{"formula": "single gas-phase pair of neutral Y and Zr atoms", "case": "lowest state found, E(AB) − E(A) − E(B)", "xc": "scalar-relativistic LDA", "remark": "not checked against measurements", "V(r = 2.2 Å) [eV]": -3.007, "V(r = 2.4 Å) [eV]": -3.211}
{"formula": "cleavage of the Si–Br bond in SiH2(SiH3)–Br (a cluster model of halogen-etched silicon) by HF in aqueous solution", "case": "3 additional explicit waters, etchant concentration 1 mol/L, direct mechanism with no adduct formation, alternative to the lowest-energy path located", "xc": "PBE0-D3(BJ)/SMD//B3LYP-D4", "remark": "this method missed its lab check", "largest free energy barrier at 25 °C measured from the reactants or any preceding minimum [kJ mol⁻¹]": 31.8}
{"formula": "gas-phase reaction ZrCl3(OSiH3) → ZrCl2(OSiH3) + Cl", "xc": "PBE0-D3(BJ)", "remark": "not checked against measurements", "bond dissociation enthalpy (BDE) at 298 K [kJ mol⁻¹]": 482.1, "ΔS(298 K, 1 bar) for the reaction [J/(mol K)]": 158}
{"formula": "amorphous SiO2 surface with an OH density of 4.1 nm⁻²", "case": "reaction [C4H9O3P]H* + Hf(OtBu)4 → [C4H9O3P]Hf(OtBu)3* + tBuOH (Hf(OtBu)4 = tetrakis(tert-butoxo)hafnium) at a full inhibitor layer of butylphosphonic acid (bound by BuPO3H2 + OH* → PC4H10O3* + H2O; 3.4 per nm²), 1.45 nm² periodic slab, gas held at 10 Pa", "xc": "transition-state theory on rev-vdW-DF2//r2SCAN+rVV10", "remark": "not checked against measurements; a chelated product may be lower; crowded by its periodic images; from a constrained structure, not a true saddle; one patch of a glass that a learned potential made; the slab has a lower form; the top may be a constrained point on the way into the layer; with estimated vibrations", "log10(net TOF / s⁻¹) at 150 °C, without competing reactions": -7.8, "log10(net TOF / s⁻¹) at 250 °C, without competing reactions": -7.9, "log10(net TOF / s⁻¹) at 350 °C, without competing reactions": -8.0}